We ran HISS on an iron-on-gallium substitution (site 5 of 5) in As5Ga5In2Sb2 (Cm) (1 out of 15) (remark: doubtful: the moment doesn't fit the electron count, so bands are partly filled on this k-mesh) and found that its calculated gap between filled and empty levels is 0.000 eV, its net spin moment of the cell is 4 μB and its largest spin moment on one atom is 3.463 μB.

When a calcium-on-strontium substitution in cubic perovskite O3SiSr (1 out of 8) is calculated with r²SCAN, the lattice constant a is 3.647 Å, the mean distance from the doped site to its 12 nearest neighbours is 2.552 Å and the change in volume per atom is -0.857 %.

When neutral antisite lanthanum on the cobalt sublattice in CoLa2Ru3 (R-3m) (24-atom simulation cell) is calculated with PBEsol, the mean outward shift of the defect site's first shell of neighbours is 0.127 Å and the largest shift of a host atom is 0.143 Å.

We ran optB88-vdW on the (001) surface of Ti2Ge (P4/nmm) (14.2 Å film) and found that its calculated band gap is 0.00 eV.

When MoNb8 (I4/mmm) is calculated with PET-MAD-S 1.6 (machine-learned potential), the elastic constant C44 is 13.55 GPa, the Poisson's ratio (Hill average) is 0.414, the longitudinal speed of sound in a polycrystal is 4.063 km/s, the transverse speed of sound in a polycrystal is 1.557 km/s and the elastic Debye temperature is 200.7 K.

When a neutral Pd vacancy (site 3 of 4) in ZrPd9Sb2 (P4/mmm) (24-atom cell, from the pure elements) is calculated with LAK (remark: doubtful: it includes the strain energy of another functional's geometry), the formation energy is 0.53 eV.

We ran HSE06 on Cd3Zn2S3Se2 (Imm2) and found that its calculated widest gap near the Fermi level is 1.945 eV and its calculated gap between filled and empty levels is 1.945 eV.

When a neutral magnesium monovacancy (next to 6 Mg and 4 Rh) in CaMg8Rh4 (C2/m) (26-site supercell, all Δμ = 0 relative to the elemental phases) is calculated with HSE06 (remark: doubtful: it includes the strain energy of another functional's geometry), the formation energy is 1.84 eV.

Experiment gives CO3Sr (strontianite (aragonite type), Pnma) a bulk modulus of 59 GPa (single crystal, 298 K, adiabatic, from single-crystal stiffnesses, Brillouin spectroscopy). We ran MACE-MPA-0 (machine-learned potential) on CO3Sr (Ama2) and found that its bulk modulus is 49 GPa.

When a gallium-on-indium substitution in InNi4Zr (F-43m) (1 out of 4) is calculated with HSE06, the substitution energy is -0.24 eV.

We ran PBEsol+D3(BJ) on a neutral magnesium monovacancy in Al2MgSe4 (I-4) (35-site supercell, all Δμ = 0 relative to the elemental phases) (remark: doubtful: it includes the strain energy of another functional's geometry) and found that its formation energy is 4.94 eV.

Experiment gives bulk Al3Ti (phase not stated) a band gap of 0 eV (metallic, no gap). When the (111) surface plane of L12 Al3Ti (4.6 Å thick) is calculated with HSE06 (remark: doubtful), the calculated band gap is 0.34 eV.

We ran HSE06 on the (10-10) surface of Cd2HgO3 (R-3m) (5.9 Å film) and found that its calculated smallest direct gap is 1.047 eV.

We ran r2SCAN+SOC on a neutral yttrium monovacancy in GaSrY (P4/nmm) (24-site supercell, all Δμ = 0 relative to the elemental phases) (remark: doubtful: it includes the strain energy of another functional's geometry) and found that its formation energy is 2.44 eV.

When AcBLi2S4 (I-42m) is calculated with PET-MAD-S 1.6 (machine-learned potential), the lowest optical phonon at the zone centre (negative if imaginary) is 110.0 cm⁻¹.

We ran vdW-DF2 on the (110) surface of CoAg2Al2 (I4mm) (14.6 Å film) and found that its density of states within about 0.2 eV of the Fermi level is 0.495 states/eV per atom, its spin polarisation near the Fermi level is -9.58 % and its largest spin moment on one atom is 0.965 μB.